First-principles data

Ca3Ir (Pnma) by r2SCAN meta-GGA => formation energy per atom -0.33 eV per atom
(11-20)-oriented Ca4IrO6 surface (No. 167) by the study of adsorption in HSE06+D4 (starting from r2SCAN's structures) => HSE06+D4 adsorption energy of hydrogen -1.15 eV
CuPtAsSe2 (No. 36) by r2SCAN meta-GGA => formation energy per atom -0.41 eV per atom
PdCu (No. 141), neutral V_Pd by r2SCAN meta-GGA => M_tot(with vacancy) − M_tot(pristine) 0.00 μ_B
Lu8FeGe3O20 (P1) by r2SCAN meta-GGA => largest atomic magnetic moment 2.87 μ_B, saturation magnetisation μ_0M_s 0.00 T, energy of the lowest non-ferromagnetic order relative to the ferromagnetic state -3 meV per magnetic atom
Cr2TcSe4 (No. 12) by r2SCAN+rVV10 => formation energy per atom -0.64 eV per atom
Ge3N4 (P31c), Sc on Ge's site by the study of a defect (r2SCAN, against HSE06's band edges, with one trapped carrier's self-interaction removed) => E_f(defect) at E_F = (E_V + E_C)/2 for the most favorable chemical potentials 2.05 eV
barium digermanate (No. 64), neutral V_O by r2SCAN meta-GGA => M_tot(with vacancy) − M_tot(pristine) 0.00 μ_B
Y4Ni3Ge (No. 25) by r2SCAN meta-GGA => magnetic moment 0.00 μB/atom
(0 0 1)-oriented ordered Ta0.5Nb0.5 surface (No. 65) by r2SCAN meta-GGA (remark: on the Ta side of (001), next to Ta) => r2SCAN activation energy for dissociation of adsorbed H2O 0.13 eV, final-state energy for H2O dissociation onto adjacent sites (r2SCAN) -3.27 eV, E_TS(H2O dissociation, r²SCAN) -0.572 eV
ScSn2 (I41/amd) by r2SCAN meta-GGA => magnetic moment 0.00 μB/atom
perovskite cadmium hafnate by DD-RSH-CAM with spin-orbit coupling => theoretical difference between the lowest direct and fundamental band gaps (E_dir − E_g) in DD-RSH-CAM 0.00 eV
(2 1 0)-oriented BaCu2Te2 surface (No. 62) by r2SCAN meta-GGA => VBM depth below vacuum 4.14 eV
Sr3Ga3Ge2SbO14 (No. 150) by the study of doping limits (r2SCAN, against HSE06's band edges) => n-type doping limit (E_CBM − E_F) 0.52 eV, E_pin(p-type) − E_VBM 1.76 eV
BaPd2In5 (No. 71) by r2SCAN meta-GGA => mean atomic volume 24.5 Å³ per atom
GaSn6Te8 (No. 148) by r2SCAN+rVV10 => volumetric mass density 6.04 g/cm3, energy above the lowest-energy combination of other phases 130 meV atom⁻¹, cohesive energy (E_coh) 3.09 eV per atom, N(E_F) 0.48 per eV per atom
cubic Sc2O3 (Ia-3), (111) surface by r2SCAN meta-GGA => surface energy γ 1.14 J m⁻²
ZnBeTe2 (No. 115), Al_Be by the study of a defect in HSE06 (with r2SCAN+rVV10's lattice and size correction) => donor ionisation energy E_C − E_D calculated with HSE06 0.28 eV, defect acceptor charge transition level (CTL) relative to E_V from the HSE06 hybrid functional 2.23 eV, deepest defect transition level measured from the nearer of the VBM and CBM (HSE06) 0.28 eV
(01-18)-oriented PbGe(BO3)2 surface (No. 148) by r2SCAN meta-GGA => surface energy γ 0.75 J m⁻²
Y7WSi8O28 (No. 1) by r2SCAN meta-GGA => volumetric mass density 4.40 g/cm3, energy above the lowest-energy combination of other phases 51 meV atom⁻¹, cohesive energy (E_coh) 6.82 eV per atom
CuHg2BS4 (Pmn21) by r2SCAN meta-GGA => theoretical band gap 0.68 eV
(1 0 1)-oriented platinum digermanide surface (No. 58) by RPBE => surface energy γ 0.54 J m⁻²
BaCaPb (No. 62) by G0W0 from r2SCAN => one-shot GW band gap 0.69 eV
ordered Ba0.5Ca0.5Cl2 (No. 13) by r2SCAN+rVV10 => mean atomic volume 29.8 Å³ per atom
Sr16Nb7SbO24N8 (No. 38) by HSE06 hybrid DFT => theoretical band gap 1.52 eV
Sc2MoO6 (P321) by a fit to the RPA's screening (on r2SCAN's bands) => inverse range of the dielectric screening 1.41 Å⁻¹
ScInS3 (No. 36) by G0W0 with spin-orbit coupling => theoretical band gap 3.32 eV
ZnIn2SnAs4 (No. 121), F_i by the study of a defect (r2SCAN+rVV10, against HSE06's band edges) => E_f(defect) at E_F = (E_V + E_C)/2 for the most favorable chemical potentials 1.02 eV, midgap interstitial formation energy E_form relative to the elemental phase -2.53 eV
Sr4Sn5GeO16 (Cm) by r2SCANh => magnetic moment 0.00 μB/atom
CdIn4P4S (No. 160) by derived from HSE06, and from the study of doping limits (r2SCAN, against HSE06's band edges) => Fermi energy range ΔE_F between the two doping limits 1.07 eV
(11-22)-oriented Sc10Ge3Sb3 surface (No. 189) by r2SCAN+rVV10 => surface energy γ 1.38 J m⁻²
(11-21)-oriented ZrTi2 surface (No. 191) by r2SCAN meta-GGA => workfunction 3.39 eV